Computed values

1. AuK₃O₂TeTl₂ (P4̄m2, no. 115): r²SCAN (remark: doubtful) harmonic average of the effective mass of holes over crystal directions 0.852 m₀